Relaxed structures from a DFT study of atomic N adsorbed on GaN(0001), with three F for every four top Ga atoms

They can include metastable forms and reference structures, such as a clean host or a free molecule. Learned potentials proposed many of the starting structures, and made any amorphous part.

A slab (F9Ga48H9N49, net moment 1 μB), relaxed in r2SCAN+rVV10 with the first 57 atoms held:
115
Lattice="11.0056 0 0 -5.5028 9.5311 0 0 0 28" pbc="T T F"
H 1.827 0.012 5
H -0.903 1.589 5
H 1.827 3.165 5
H 7.33 3.189 5
H 4.599 4.766 5
H 7.33 6.342 5
H 1.827 6.366 5
H -0.903 7.943 5
H 1.827 9.519 5
N 7.339 0.003 6.02
N 4.586 1.589 5.953
N 10.085 1.589 6.02
N 1.836 3.18 6.02
N 7.339 3.174 6.02
N -0.917 4.766 5.953
N 4.582 4.766 6.02
N -3.667 6.357 6.02
N 1.836 6.351 6.02
N -0.921 7.943 6.02
N 4.586 7.943 5.953
N -3.667 9.528 6.02
Ga 3.708 0.068 6.603
Ga 0.917 1.589 6.64
Ga 6.341 1.589 6.603
Ga 3.708 3.109 6.603
Ga -1.795 3.245 6.603
Ga 0.839 4.766 6.603
Ga 6.42 4.766 6.64
Ga -1.795 6.286 6.603
Ga 3.708 6.422 6.603
Ga 0.917 7.943 6.64
Ga 6.341 7.943 6.603
Ga 3.708 9.463 6.603
N 3.668 0 8.559
N 9.171 0 8.559
N 0.917 1.589 8.559
N 6.42 1.589 8.559
N -1.834 3.177 8.559
N 3.668 3.177 8.559
N 0.917 4.766 8.559
N 6.42 4.766 8.559
N -1.834 6.354 8.559
N 3.668 6.354 8.559
N -4.586 7.943 8.559
N 0.917 7.943 8.559
Ga 1.834 0 9.197
Ga 7.337 0 9.197
Ga -0.917 1.589 9.197
Ga 4.586 1.589 9.197
Ga 1.834 3.177 9.197
Ga 7.337 3.177 9.197
Ga -0.917 4.766 9.197
Ga 4.586 4.766 9.197
Ga -3.668 6.354 9.197
Ga 1.834 6.354 9.197
Ga -0.917 7.943 9.197
Ga 4.586 7.943 9.197
N 4.599 1.581 11.116
N 1.835 3.145 11.12
N 7.347 3.181 11.14
N -0.931 4.755 11.127
N 4.589 4.785 11.122
N 1.853 6.341 11.137
N -3.669 6.387 11.128
N -0.897 7.946 11.108
N 1.819 0.009 11.157
N 7.317 0 11.158
N 10.066 1.582 11.183
N 4.584 7.948 11.2
Ga 3.688 3.171 11.711
Ga 0.912 4.739 11.711
Ga 6.434 4.784 11.742
Ga -1.824 6.376 11.738
Ga 0.893 1.593 11.809
Ga 6.412 1.614 11.814
Ga 9.165 3.186 11.842
Ga 3.674 6.346 11.839
Ga 0.918 7.915 11.785
Ga -1.829 9.525 11.767
Ga 3.63 9.528 11.844
Ga -4.574 7.959 11.865
N 3.758 3.184 13.612
N 0.905 4.673 13.613
N 6.442 4.834 13.635
N -1.792 6.402 13.646
N 0.939 7.826 13.723
N -1.731 9.49 13.657
N 1.185 1.637 13.757
N 6.402 1.657 13.77
N -1.846 3.245 13.815
N 3.516 9.486 13.819
N 3.669 6.304 13.858
N -4.547 7.954 13.863
Ga 4.545 1.579 14.345
Ga 2.026 3.292 14.323
Ga 4.67 4.691 14.312
Ga -0.888 4.865 14.292
Ga -3.565 6.317 14.331
Ga 1.631 9.506 14.348
Ga 1.772 6.203 14.356
Ga -0.882 7.939 14.441
Ga 4.582 7.952 14.427
Ga 7.269 3.296 14.54
Ga 9.638 1.576 14.638
Ga -3.42 9.439 14.62
N 0.494 1.166 14.903
F 0.021 6.047 15.64
F 3.18 1.47 15.701
F 5.538 3.571 15.694
F 2.452 4.478 15.724
F 7.995 5.037 15.699
F -2.45 8.086 15.746
F 0.296 9.309 15.727
F 8.222 1.909 15.868
F 4.48 8.004 16.196
